First-principles data

Task: estimate the PBEsol on r²SCAN+rVV10 geometries result for a free-standing Hf0.5Zr0.5O2 slab (parent phase: polar orthorhombic Pca21, orientation: (100), cation layers: 3) ([001] polar axis, Hf and Zr on alternating atomic planes, pristine surfaces) (remark: not checked against measurements; it may have no barrier to the lower form; only metastable).
Answer: specific surface energy (mean of both faces) 1.88 J m-2, energy with respect to the bulk monoclinic (P21/c) phase 1051.1 meV per cation and vacuum level of the positively polarized surface relative to the negatively polarized surface -0.09 eV